Ca-La-Ni-Pt compound CaLa2Ni6Pt3 (R-3m) by r2SCAN -> average Bader volume of Ca 12.3 Å^3, average Bader volume of La 19.8 Å^3, average Bader volume of Ni 13.7 Å^3, average Bader volume of Pt 20.3 Å^3
La2Ni2Zn15 (R-3m) by r2SCAN -> average Bader volume of La 22.1 Å^3, average Bader volume of Ni 14.5 Å^3, average Bader volume of Zn 15.2 Å^3